Within r²SCAN, Li2Zr4N5 (space group P-3m1, no. 164) is found to have a volume of 11.2 Å³ per atom.